N12 gives Li2BaSrSb2 (P-3m1) an average volume per atom of 28.7 Å³ per atom.